When PdRu3GeSi3 (Pm) is calculated with SevenNet-l3i5 (machine-learned potential), the Hill shear modulus is 60.78 GPa and the polycrystalline Young's modulus (Hill) is 163.1 GPa. We ran PET-OMAD-S (machine-learned potential) on ZnPb (Pm3̄m) and found that its Hill shear modulus is 4.70 GPa, its polycrystalline Young's modulus (Hill) is 13.62 GPa, its C11 is 50.89 GPa, its C12 is 42.74 GPa, its C44 is 5.17 GPa and its ν (Hill average) is 0.450.